DFT results

According to RPBE//rev-vdW-DF2, the elementary step MoO2Cl* + * → MoOCl* + O* on Mo(110) has a barrier height from the adsorbed reactant to the transition state of 0.32 eV.
At the r2SCAN+rVV10//rev-vdW-DF2 level, the reaction Ru(CH2CHCHCH2)(PhEt)* → Ru(CH2CHCHCH2)* + PhEt* on Ru(0001) precovered with 10.1 H per nm² (1.59 nm² cell, PhEt: ethylbenzene) (remark: the same calculation in rev-vdW-DF2 missed its lab check on clean surfaces' barriers; the barrier may be far too high, as the path may not begin at the reactant's lowest pose; the search may have missed a lower arrangement of the layer) shows a barrier height from the adsorbed reactant to the transition state of 0.51 eV and an apparent activation energy relative to the gas-phase reactant of -2.78 eV.